Calculated properties

| formula | space group | functional | result |
|---|---|---|---|
| tetragonal Ag<sub>5</sub>PO<sub>4</sub>Se | P4/nmm | r2SCAN shifted to the HSE06 gap | n(E ⊥ c) at 589 nm 2.67; index of refraction along c at a wavelength of 589 nm 2.55 |
| rhombohedral InYSe<sub>2</sub> | R-3m | r2SCAN+rVV10 shifted to the HSE06 gap | n(E ⊥ c) at 589 nm 3.24; index of refraction along c at a wavelength of 589 nm 3.61 |
| hexagonal NdCsS<sub>2</sub> | P6<sub>3</sub>/mmc | r2SCAN+rVV10 shifted to the HSE06 gap | n(E ⊥ c) at 589 nm 2.32; index of refraction along c at a wavelength of 589 nm 2.23 |
| orthorhombic TaPaTl<sub>2</sub>O<sub>8</sub> | Cmmm | r2SCAN shifted to the HSE06 gap | real part of the refractive index for E ∥ a at 589 nm 2.33; refractive index at 589 nm for light polarized along b 2.12; index of refraction along c at a wavelength of 589 nm 2.35 |
| orthorhombic NpCuTlSe<sub>3</sub> | Cmcm | r2SCAN+rVV10 shifted to the HSE06 gap | real part of the refractive index for E ∥ a at 589 nm 3.50; refractive index at 589 nm for light polarized along b 3.03; index of refraction along c at a wavelength of 589 nm 3.81 |
| monoclinic LiNiO<sub>2</sub> (lithium nickelate) | P2<sub>1</sub>/c | r2SCAN+U shifted to the HSE06 gap | refractive index at 589 nm in a direction 29° from the a axis 2.49; principal refractive index at 589 nm (11° from b) 2.67; refractive index at 589 nm at 9° to the c axis 2.90 |
| Cd3BeO4 | Pmn21 | r2SCAN shifted to the HSE06 gap | real part of the refractive index for E ∥ a at 589 nm 2.29; refractive index at 589 nm for light polarized along b 2.41; index of refraction along c at a wavelength of 589 nm 2.43 |
| monoclinic NpRbGeO<sub>5</sub> | C2/c | r2SCAN shifted to the HSE06 gap | refractive index at 589 nm in a direction 14° from the a axis 1.88; principal refractive index at 589 nm (5° from b) 1.90; refractive index at 589 nm at 12° to the c axis 1.97 |
| tetragonal Bi<sub>2</sub>Ba<sub>4</sub>O | I4mm | r2SCAN+rVV10 shifted to the HSE06 gap | n(E ⊥ c) at 589 nm 3.50; index of refraction along c at a wavelength of 589 nm 3.98 |
| rhombohedral HfLa<sub>3</sub>K<sub>3</sub>S<sub>8</sub> | R-3m | r2SCAN+rVV10 shifted to the HSE06 gap | n(E ⊥ c) at 589 nm 2.37; index of refraction along c at a wavelength of 589 nm 2.16 |
| SrBSe3 | P21/c | r2SCAN+rVV10 shifted to the HSE06 gap | index of refraction at 589 nm for light polarized perpendicular to the ab-plane 2.49; real part of the refractive index for E ∥ a at 589 nm 2.73; refractive index at 589 nm for light polarized along b 4.36 |
| trigonal MnBiAgCl<sub>6</sub> | P-31c | r2SCAN+U+rVV10 shifted to the HSE06 gap | n(E ⊥ c) at 589 nm 2.11; index of refraction along c at a wavelength of 589 nm 2.05 |
| Fr2PbF6 | P-3m1 | r2SCAN shifted to the HSE06 gap with spin–orbit coupling | n(E ⊥ c) at 589 nm 1.61; index of refraction along c at a wavelength of 589 nm 1.60 |
| monoclinic RhCuSr<sub>3</sub>O<sub>6</sub> | C2/c | r2SCAN shifted to the HSE06 gap | refractive index at 589 nm in a direction 43° from the a axis 0.75; refractive index at 589 nm for light polarized along b 1.80; refractive index at 589 nm at 41° to the c axis 1.98 |
| rhombohedral WCoCa<sub>2</sub>O<sub>6</sub> | R3 | r2SCAN+U shifted to the HSE06 gap | n(E ⊥ c) at 589 nm 2.24; index of refraction along c at a wavelength of 589 nm 2.21 |
| NaPtPuO6 | P-31c | r2SCAN shifted to the HSE06 gap | n(E ⊥ c) at 589 nm 3.14; index of refraction along c at a wavelength of 589 nm 2.39 |
| trigonal CrMnAgCl<sub>6</sub> | P-31c | r2SCAN+U shifted to the HSE06 gap | n(E ⊥ c) at 589 nm 2.06; index of refraction along c at a wavelength of 589 nm 2.05 |
| TlLa(SO4)2 | R-3m | r2SCAN shifted to the HSE06 gap | n(E ⊥ c) at 589 nm 1.75; index of refraction along c at a wavelength of 589 nm 1.74 |
| monoclinic CaZn<sub>2</sub>(AsO<sub>4</sub>)<sub>2</sub>·4H<sub>2</sub>O | Pc | r2SCAN shifted to the HSE06 gap | refractive index at 589 nm in a direction 44° from the a axis 1.61; refractive index at 589 nm for light polarized along b 1.64; refractive index at 589 nm at 46° to the c axis 1.64 |
| orthorhombic RhMgCsF<sub>6</sub> | Imma | r2SCAN shifted to the HSE06 gap | real part of the refractive index for E ∥ a at 589 nm 1.65; refractive index at 589 nm for light polarized along b 1.58; index of refraction along c at a wavelength of 589 nm 1.56 |
| triclinic C<sub>12</sub>H<sub>11</sub>N<sub>3</sub>O<sub>3</sub> | P-1 | r2SCAN+rVV10 shifted to the HSE06 gap | refractive index at 589 nm at 41° to the c axis 1.52; refractive index at 589 nm in a direction 34° from the a axis 1.96; principal refractive index at 589 nm (47° from b) 2.44 |
| rhombohedral BiKSe<sub>2</sub> | R-3m | r2SCAN+rVV10 shifted to the HSE06 gap | n(E ⊥ c) at 589 nm 3.70; index of refraction along c at a wavelength of 589 nm 3.14 |
| tetragonal LiCmCl<sub>4</sub> | I4<sub>1</sub>/a | r2SCAN shifted to the HSE06 gap | n(E ⊥ c) at 589 nm 1.81; index of refraction along c at a wavelength of 589 nm 1.83 |
| orthorhombic Cd<sub>3</sub>Nd<sub>2</sub>Ba<sub>4</sub>Se<sub>10</sub> | Cmc2<sub>1</sub> | r2SCAN+rVV10 shifted to the HSE06 gap | real part of the refractive index for E ∥ a at 589 nm 2.72; refractive index at 589 nm for light polarized along b 2.66; index of refraction along c at a wavelength of 589 nm 2.69 |
| monoclinic CoCs<sub>2</sub>P<sub>4</sub>O<sub>12</sub> | P2<sub>1</sub>/c | r2SCAN+U shifted to the HSE06 gap | n(589 nm) nearly ⊥ bc 1.57; refractive index at 589 nm for light polarized along b 1.58; refractive index at 589 nm at 9° to the c axis 1.58 |
| orthorhombic LiBS<sub>3</sub> | Pnma | r2SCAN shifted to the HSE06 gap | real part of the refractive index for E ∥ a at 589 nm 2.33; refractive index at 589 nm for light polarized along b 2.48; index of refraction along c at a wavelength of 589 nm 2.31 |
| orthorhombic NdLiGeO<sub>4</sub> | Pbcn | r2SCAN shifted to the HSE06 gap | real part of the refractive index for E ∥ a at 589 nm 1.89; refractive index at 589 nm for light polarized along b 1.90; index of refraction along c at a wavelength of 589 nm 1.89 |
| triclinic C<sub>13</sub>H<sub>22</sub>SSi<sub>2</sub> | P-1 | r2SCAN+rVV10 shifted to the HSE06 gap | refractive index at 589 nm in a direction 23° from the a axis 1.59; principal refractive index at 589 nm (36° from b) 1.72; refractive index at 589 nm at 20° to the c axis 2.24 |
| rhombohedral PdCaO<sub>3</sub> | R-3 | r2SCAN shifted to the HSE06 gap | n(E ⊥ c) at 589 nm 2.65; index of refraction along c at a wavelength of 589 nm 2.40 |
| monoclinic Sc<sub>2</sub>Ba<sub>3</sub>Sb<sub>4</sub> | C2/m | r2SCAN+rVV10 shifted to the HSE06 gap | refractive index at 589 nm nearly normal to the ab plane 2.98; refractive index at 589 nm for light polarized along b 3.21; refractive index at 589 nm in a direction 5° from the a axis 3.92 |
| orthorhombic DyBaLiTe<sub>3</sub> | Cmcm | r2SCAN+rVV10 shifted to the HSE06 gap | real part of the refractive index for E ∥ a at 589 nm 3.20; refractive index at 589 nm for light polarized along b 2.89; index of refraction along c at a wavelength of 589 nm 2.93 |
| CsPb | I41/acd | r2SCAN shifted to the HSE06 gap | n(E ⊥ c) at 589 nm 3.79; index of refraction along c at a wavelength of 589 nm 3.95 |